Calculated properties

bilayer of H-MoSTe (S-Mo-Te from the bottom) on WSe2 in AbA BcB stacking, site order bottom to top, uppercase = anion, coherently strained layers by optB86b-vdW (remark: not checked against measurements; sensitive to the choice of valence shells) → interlayer spacing between the facing atomic planes 3.020 Å